When Fe2Ni3Zn in P4/mmm is calculated with WC (remark: doubtful: it includes the strain energy of another functional's geometry), the formation energy is 0.00 eV/atom.
We ran PBEsol on the MgZnO2(11-20) surface in R-3m (7.5 Å film) and found that its electron affinity (EA) is 3.82 eV.
We ran PET-MAD-S 1.6 (machine-learned potential) on a gallium-on-scandium substitution (Ga_Sc) in YSc2N3 in C2/m (1 in 10) and found that its substitutional energy is 4.44 eV.
We ran PBE+D3 on SnSi2S2O4 in P1 and found that its V/N is 17.5 Å³/atom.